Simulation summary

Q: What does r2SCAN with HSE06 band edges give for a W interstitial (Wᵢ) in HfZrO₄ (P1̄) (an ordered alloy) (remark: a lower state may be missing; such peaks were too low in GaN)?
A: The free-to-bound emission peak (radiative hole capture, initial q = +2) is 2.21 eV.

Q: What does r2SCAN with HSE06 band edges give for interstitial Pd in anatase TiO2 (I41/amd) (remark: a lower state may be missing; an unsure finite-size correction; such peaks were too low in GaN)?
A: The luminescence peak if a centre of charge +4 captures an electron radiatively is 0.81 eV.

Task: estimate the r2SCAN with HSE06 band edges result for a Mn-for-Si substitution (MnSi) in 4H-SiC (on the 2a site with 4 C neighbours at a mean 1.88 Å) (remark: such peaks were too low in GaN; this method missed its lab check on levels).
Answer: luminescence peak if a centre of charge +1 captures an electron radiatively 1.28 eV

Task: estimate the r2SCAN with HSE06 band edges result for a Mo-for-Ta substitution (MoTa) in anosovite-type Ta₃N₅ (on the 8f site with 6 N neighbours at a mean 2.09 Å) (remark: a charge may not be stable; such peaks were too low in GaN).
Answer: free-to-bound emission peak (radiative hole capture, initial q = 0) 1.31 eV

Q: What does r2SCAN+rVV10 with HSE06 band edges give for a Fe interstitial (Feᵢ) in wurtzite CdS (remark: a lower state may be missing; such peaks were too low in GaN)?
A: The free-to-bound emission peak (radiative hole capture, initial q = +1) is 0.74 eV.

Q: What does r2SCAN with HSE06 band edges give for a Ti-for-Al substitution (TiAl) in wurtzite AlN (P6₃mc) (remark: such peaks were too low in GaN; this method missed its lab check on levels)?
A: The free-to-bound emission peak (radiative hole capture, initial q = 0) is 3.08 eV.

Task: estimate the r2SCAN with HSE06 band edges result for a Nb-for-Si substitution (NbSi) in α-Si₃N₄ (on the 6c site with 4 N neighbours at a mean 1.74 Å) (remark: such peaks were too low in GaN; this method missed its lab check on levels).
Answer: free-to-bound emission peak (radiative hole capture, initial q = 0) 2.38 eV

Q: What does r2SCAN with HSE06 band edges give for a F interstitial (Fᵢ) in sinoite (Si₂ON₂) (remark: a lower state may be missing; such peaks were too low in GaN)?
A: The luminescence peak if a centre of charge 0 captures an electron radiatively is 3.21 eV.

Q: What does r2SCAN with HSE06 band edges give for a C-for-O substitution (CO) in rutile GeO₂ (P4₂/mnm) (remark: such peaks were too low in GaN)?
A: The free-to-bound emission peak (radiative hole capture, initial q = -1) is 1.36 eV.

Q: What does r2SCAN with HSE06 band edges + a polaron self-interaction correction give for a Hf-for-Ta substitution (HfTa) in B-Ta₂O₅ (remark: a charge may not be stable; such peaks were too low in GaN; this method missed its lab check on levels)?
A: The luminescence peak if a centre of charge 0 captures an electron radiatively is 2.66 eV.

Task: estimate the r2SCAN with HSE06 band edges result for a Ta-for-Cu substitution (TaCu) in cuprite Cu₂O (remark: an unsure finite-size correction; such peaks were too low in GaN).
Answer: luminescence peak if a centre of charge +3 captures an electron radiatively 1.24 eV

Task: estimate the r2SCAN+rVV10 with HSE06 band edges result for a Cr-for-Mo substitution (CrMo) in rhombohedral MoS₂ (remark: such peaks were too low in GaN; this method missed its lab check on levels).
Answer: free-to-bound emission peak (radiative hole capture, initial q = -1) 0.92 eV

Task: estimate the r2SCAN+rVV10 with HSE06 band edges result for a Sr-for-W substitution (SrW) in 2H-WS₂ (P6₃/mmc) (remark: not converged with the cell's size; a lower state may be missing; such peaks were too low in GaN).
Answer: free-to-bound emission peak (radiative hole capture, initial q = -2) 0.79 eV

Q: What does r2SCAN+rVV10 with HSE06 band edges give for interstitial As in γ-InSe (R3m) (remark: a lower state may be missing; such peaks were too low in GaN)?
A: The free-to-bound emission peak (radiative hole capture, initial q = -1) is 0.52 eV.

Q: What does r2SCAN with HSE06 band edges give for a P-for-O substitution (PO) in rhombohedral YOF (remark: such peaks were too low in GaN; this method missed its lab check on levels)?
A: The luminescence peak if a centre of charge 0 captures an electron radiatively is 2.38 eV.

Task: estimate the r2SCAN with HSE06 band edges result for an Ir-for-Ge substitution (IrGe) in GeSi₃ (P4̄m2) (an ordered alloy) (remark: such peaks were too low in GaN; this method missed its lab check on levels).
Answer: free-to-bound emission peak (radiative hole capture, initial q = 0) 0.36 eV

Q: What does r2SCAN+rVV10 with HSE06 band edges give for a H-for-Te substitution (HTe) in α-MoTe₂ (remark: such peaks were too low in GaN; this method missed its lab check on levels)?
A: The luminescence peak if a centre of charge +1 captures an electron radiatively is 0.59 eV.

Q: What does r2SCAN with HSE06 band edges give for an Ir-for-Sn substitution (IrSn) in rutile SnO₂ (P4₂/mnm) (remark: such peaks were too low in GaN)?
A: The free-to-bound emission peak (radiative hole capture, initial q = 0) is 1.41 eV.

Q: What does r2SCAN+rVV10 with HSE06 band edges + a polaron self-interaction correction give for a Cu-for-Cd substitution (CuCd) in wurtzite CdSe (remark: such peaks were too low in GaN; this method missed its lab check on levels)?
A: The luminescence peak if a centre of charge 0 captures an electron radiatively is 0.39 eV.

Task: estimate the r2SCAN+rVV10 with HSE06 band edges result for Ag on W's site in 2H-WSe2 (P63/mmc) (remark: a lower state may be missing; such peaks were too low in GaN).
Answer: luminescence peak if a centre of charge 0 captures an electron radiatively 0.74 eV

Task: estimate the r2SCAN with HSE06 band edges result for a Cl interstitial (Clᵢ) in ordered inverse spinel Zn₂SnO₄ (P4₁22) (remark: a lower state may be missing; such peaks were too low in GaN).
Answer: free-to-bound emission peak (radiative hole capture, initial q = -1) 1.29 eV

Task: estimate the r2SCAN with HSE06 band edges result for interstitial Ti in alpha-Ga2O3 (R-3c) (remark: a lower state may be missing; the guest may have taken a host atom's site; an unsure finite-size correction; a charge may not be stable; such peaks were too low in GaN).
Answer: free-to-bound emission peak (radiative hole capture, initial q = +3) 1.86 eV

Q: What does r2SCAN with HSE06 band edges + a polaron self-interaction correction give for a Be-for-Y substitution (BeY) in bixbyite Y₂O₃ (on the 8a site with 6 O neighbours at a mean 2.28 Å) (remark: such peaks were too low in GaN; this method missed its lab check on levels)?
A: The luminescence peak if a centre of charge 0 captures an electron radiatively is 3.03 eV.

Task: estimate the r2SCAN with HSE06 band edges result for a Ru-for-Zr substitution (RuZr) in tetragonal ZrO₂ (remark: such peaks were too low in GaN).
Answer: luminescence peak if a centre of charge +1 captures an electron radiatively 2.24 eV

Task: estimate the r2SCAN with HSE06 band edges result for an As-for-Al substitution (AsAl) in alpha-Al₂O₃ (remark: such peaks were too low in GaN).
Answer: luminescence peak if a centre of charge +2 captures an electron radiatively 2.23 eV

Q: What does r2SCAN with HSE06 band edges give for interstitial B in InAl7N8 (Cm) (an ordered alloy) (remark: a lower state may be missing; an unsure finite-size correction; such peaks were too low in GaN)?
A: The free-to-bound emission peak (radiative hole capture, initial q = +2) is 1.17 eV.

Task: estimate the r2SCAN with HSE06 band edges result for a Fe interstitial (Feᵢ) in zincblende GaP (F4̄3m) (remark: a lower state may be missing; such peaks were too low in GaN).
Answer: free-to-bound emission peak (radiative hole capture, initial q = 0) 0.92 eV

Task: estimate the r2SCAN with HSE06 band edges result for a P-for-O substitution (PO) in ferroelectric LiTaO₃ (remark: such peaks were too low in GaN; this method missed its lab check on levels).
Answer: free-to-bound emission peak (radiative hole capture, initial q = -1) 2.77 eV

Task: estimate the r2SCAN with HSE06 band edges result for Sc on Hf's site in HfO2 (P42/nmc) (remark: such peaks were too low in GaN; this method missed its lab check on levels).
Answer: luminescence peak if a centre of charge 0 captures an electron radiatively 3.73 eV

Q: What does r2SCAN with HSE06 band edges give for interstitial H in BN (F-43m) (remark: a charge may not be stable; such peaks were too low in GaN; not checked against measurements)?
A: The free-to-bound emission peak (radiative hole capture, initial q = 0) is 3.26 eV.

Task: estimate the r2SCAN with HSE06 band edges result for Re on In's site in ZnInGaO4 (R3m) (remark: such peaks were too low in GaN).
Answer: luminescence peak if a centre of charge +2 captures an electron radiatively 0.76 eV

Task: estimate the r2SCAN with HSE06 band edges result for a P-for-Mg substitution (PMg) in rutile MgF₂ (remark: such peaks were too low in GaN).
Answer: free-to-bound emission peak (radiative hole capture, initial q = 0) 3.26 eV